Calculated properties

We ran r2SCAN on the (001) surface plane of Ba2Ca4Sr3 (C2/m) (8.6 Å film) and found that its E_surf is 0.4 J m-2.

When the (101) surface plane of AuRu2Ti3 (P4/mmm) (11.6 Å film) is calculated with vdW-DF2 (remark: doubtful: it includes the strain energy of another functional's geometry), the E_surf is 1.7 J m-2.

When the (110) surface plane of Al2CoCu (Fm-3m) (4.1 Å film) is calculated with HSE06 (remark: doubtful: it includes the strain energy of another functional's geometry), the E_surf is 1.6 J m-2.

We ran LDA (VWN) on the (001) surface plane of Mo3W4 (C2/m) (15.6 Å film) (remark: doubtful: it includes the strain energy of another functional's geometry) and found that its E_surf is 4.1 J m-2.

We ran PBEsol on the (11-20) surface plane of AuBiIn2Sn (P3m1) (4.5 Å film) and found that its E_surf is 0.4 J m-2.

We ran PBEsol on the (0001) surface plane of Al2CoNi2 (R-3m) (9.7 Å film) and found that its E_surf is 1.9 J m-2.

We ran r2SCAN+SOC on the (11-20) surface plane of Be2Hf (P6/mmm) (7.5 Å film) (remark: doubtful: it includes the strain energy of another functional's geometry) and found that its E_surf is 2.7 J m-2.

We ran r2SCAN on the (11-20) surface of NbMoN (P3m1) (7.7 Å film) and found that its E_surf is 2.4 J m-2.

We ran HISS on the (100) surface of Pd8AuZn2 (C2/m) (13.1 Å film) (remark: doubtful: it includes the strain energy of another functional's geometry) and found that its E_surf is 1.6 J m-2.

When the (001) surface of CrAg8 (I4/mmm) (6.1 Å film) is calculated with r2SCAN, the E_surf is 1.1 J m-2.

We ran r2SCAN on the (010) surface of Ga3Al2As3Sb2 (Cm) (8.3 Å film) and found that its E_surf is 0.7 J m-2.

We ran HISS+SOC on the (10-10) surface plane of AgS2Ta (P6_3/mmc) (5.7 Å film) (remark: doubtful: it includes the strain energy of another functional's geometry) and found that its E_surf is 1.1 J m-2.